- polar o-HfO$_{2}$ with 6.25% of the cations replaced by Si, (111) film at -2% biaxial strain, one quasi-random Hf30Si2O64 cell, uniform polarization reversal through the tetragonal structure: r2SCAN+rVV10 (remark: not checked against measurements; the tetragonal structure is distorted) energy of the reversed state relative to the start, with the dopants left in place 0.7 meV per formula unit, spontaneous polarization (half the charge switched along c) 40.6 μC/cm², spontaneous polarization (normal to the film) 24.4 μC/cm²
- gaseous SeH(SiH3), name: hydrido(silyl)selenium: ωB97X-D3(BJ) Hirshfeld charge on the Se atom -0.12 e, Hirshfeld charge on the lone H on the central Se 0.05 e, Hirshfeld charge on the silyl ligand 0.06 e
- (11-22) twin boundary in WC-type WC: PBEsol with spin–orbit coupling + Landauer transport (remark: the same calculation in r2SCAN missed its lab check on pure metals' clean boundaries) specific resistance 5.70 fΩ m², mean electron reflection probability 61.0 %, Landauer conductance per area 0.1071 ×10¹⁵ S/m²
- 3-atom iridium nucleus on clean TiN(111) (Ti-terminated), lowest form found, unreacted with the surface: PBEsol (remark: the same calculation in r2SCAN+rVV10 missed its lab check; includes a change of the slab's own moment; the slab's magnetism may be an artefact) energy per atom relative to the bulk metal -0.33 eV, binding energy per atom against free atoms (positive if bound) 8.70 eV
- Si$_{4}$O$_{5}$N$_{2}$ in non-crystalline form, reaction Si-O + H2O → Si-OH + H-O of one molecule with one Si-O bond, at one 1.62 Å bond picked as typical, with the attacked Si bonded to 4 O, and the leaving O to 2 Si at an angle of 128° to the bond: r2SCAN+rVV10 (remark: a learned potential made the glass; other bonds change too) zero-point correction to the reaction energy (from the free gas and the empty glass) 0.11 eV
- fluorinated (10-10) facet of wurtzite-phase ZnO carrying 11.9 F per square nanometre, reaction Zn* + 2 F* + 2 Hacac(g) → Zn vacancy + Zn(acac)2(g) + 2 HF(g) at a top Zn atom (originally bonded to 4 F and 1 O), 1.34 nm² cell: r2SCAN+rVV10 (remark: this method missed its lab check on which materials etch; the surface is metastable, as it has a lower form) overall reaction energy per atom removed 1.66 eV
- fluorine substituting for oxygen in amorphous gallium zinc oxide with Ga:Zn = 1:5, at an O site originally bonded to Zn at 1.93 Å, Zn at 1.95 Å, Zn at 1.95 Å, Zn at 2.02 Å, Fermi level at the conduction band minimum, against ½F2 and ½O2: DD-PBE0 (remark: a learned potential made the glass; not checked against measurements; one site in one model) formation energy (charge +1) 0.41 eV
- bare (0001)-oriented cobalt surface, Al atom (in CH3Al; bonded to C, and to 3 Co of the surface) of reacted AlMe2Cl (split into CH3Al (on Co), CH3 (on Co) and Cl (on Co)), coverage 1.19 per nm²: RPBE ΔSCF on r2SCAN+rVV10 geometries (remark: not checked against measurements; other products may be lower) core-level Al 2p3/2 binding-energy shift (relative to Al bonded to 2 C and Cl in gaseous AlMe2Cl, after adding the adsorbate-free surface's work function) -3.05 eV
- am-InGaZnO$_{4}$, O atom (bonded to 4 Zn at 1.91 to 2.07 Å), defect-free, quenched sample 6: LAK on r2SCAN geometries (remark: such values missed their lab check; a learned potential made the glass) quadrupole coupling C_Q of ¹⁷O 2.68 MHz
- Zn-Hf co-doped wurtzite AlN with 16.7% Zn and 16.7% Hf on the cation sites, stress-free, one quasi-random Al32Zn8Hf8N48 cell: HSE06 (remark: this method missed its lab check) calculated band gap (counting any defect levels) 3.27 eV
- gaseous HfCl⁺, singlet, cation of: hafnium monochloride: ωB97X-D3(BJ) zero-point energy 0.029 eV, harmonic wavenumber 467 cm-1
- rhombohedral Pd$_{3}$Pb$_{2}$Se$_{2}$ (space group R-3m, no. 166), r2SCAN structure: PBEsol mean Fermi velocity 3.91 ×10⁵ m/s